C8H8O3 (#2) | r2SCAN+rVV10 | mean Bader basin volume (C): 9.3 Å³ | mean Bader basin volume (H): 5.1 Å³ | mean Bader basin volume (O): 17.0 Å³
magnesium metavanadate (#12) | r²SCAN | electrons per atom (filled shells, V 3d): 2.9 | band centre from the valence band top (filled shells, V 3d): -3.17 eV | electrons per atom (filled shells, O 2p): 4.8 | band centre from the valence band top (filled shells, O 2p): -2.18 eV